Computed values

[GAM] Ag2Ga2Se3Po in C2, As_Se defect (site 1 of 2), 1 in 12: calculated gap between filled and empty levels = 0.000 eV
[LDA] tetradymite-type Bi2Se2Te, Mo_Bi defect, 1 in 14: calculated gap between filled and empty levels = 0.208 eV
[PBEsol] In8P5As3 in Cm: calculated gap between filled and empty levels = 0.172 eV
[PBEsol] Cd6S2Se3Te in P3m1, Mg substituting for Cd (site 3 of 6), 1 in 24: calculated gap between filled and empty levels = 0.000 eV
[PBEsol] Pb3SnS2Se2 in P-1, Tl substituting for Pb (next to 4 S and 2 Se), 1 in 12: calculated gap between filled and empty levels = 0.000 eV
[rev-vdW-DF2] SnSi2 in Pm, Bi_Sn defect (site 3 of 4), 1 in 8: calculated gap between filled and empty levels = 0.000 eV
[r2SCAN] In7P6Sb in Cm, Mg substituting for In (site 5 of 7), 1 in 21: calculated gap between filled and empty levels = 0.000 eV
[r2SCAN] Y3In3ZrTe8 in R-3m, As_Te defect (6-fold site), 6.25% As: calculated gap between filled and empty levels = 0.000 eV
[WC] MnSe in Pmm2, Ag_Mn defect (7-fold site), 1 in 12 (remark: doubtful: the moment doesn't fit the electron count, so bands are partly filled on this k-mesh): calculated gap between filled and empty levels = 0.000 eV
[DD-r²SCANH] MnHfF6 in R-3, Ta_Hf defect, 1 in 4: calculated gap between filled and empty levels = 5.758 eV, net spin moment of the cell = 21 μB, largest spin moment on one atom = 4.534 μB
[r²SCANh] CoCNO2H5Cl2 in C2/c, neutral V_Cl defect, 48-atom cell: calculated gap between filled and empty levels = 0.619 eV, net spin moment of the cell = 11 μB, largest spin moment on one atom = 2.681 μB
[SOGGA] pilsenite (Bi4Te3) in R-3m, Sr substituting for Bi (6-fold site), 1 in 16: calculated gap between filled and empty levels = 0.000 eV
[PBEsol] TaFe2Al in P4/mmm, neutral V_Ta defect, 32-atom cell: calculated gap between filled and empty levels = 0.000 eV
[DD-r²SCANH] Mg3MoN4 in C2/m, neutral N vacancy (site 2 of 3), 48-atom cell: calculated gap between filled and empty levels = 1.893 eV, net spin moment of the cell = 1 μB
[Hartree-Fock] ScAgP2O7 in C2, neutral V_P defect, 33-atom cell: calculated gap between filled and empty levels = 10.57 eV
[HSE06] Sn3Ge8Si in Pmm2: calculated gap between filled and empty levels = 0.046 eV
[LC-ωPBE] Sr2SnO4 in P42/ncm, P_O defect (site 2 of 3), 1 in 16: calculated gap between filled and empty levels = 5.971 eV, net spin moment of the cell = 1 μB, largest spin moment on one atom = 0.545 μB
[HSE06] Fr2PtH2 in I4/mmm, Co_Pt defect, 1 in 5: calculated gap between filled and empty levels = 0.000 eV, net spin moment of the cell = 1 μB, largest spin moment on one atom = 1.416 μB
[r2SCAN] K4Ta3BiO12 in Im-3m, Mo_Ta defect, 1 in 6: calculated gap between filled and empty levels = 0.000 eV
[HSE06] In3AlAs4 in P-4m2, neutral In_i defect, 32-atom cell: calculated gap between filled and empty levels = 0.000 eV
[r2SCAN] InGa6AlSb8 in P1, neutral Ga vacancy (site 1 of 6), 32-atom cell: calculated gap between filled and empty levels = 0.000 eV
[DD-r²SCANH] Cs2SeCl6 in Fm-3m, neutral Cs interstitial, 36-atom cell: calculated gap between filled and empty levels = 3.091 eV, net spin moment of the cell = 1 μB, largest spin moment on one atom = 0.446 μB
[SCAN+rVV10] chalcopyrite CuInS2 in I-42d, Bi substituting for S, 1 in 16: calculated gap between filled and empty levels = 0.000 eV
[PBEsol] InGaSeTe in P3m1: calculated gap between filled and empty levels = 0.178 eV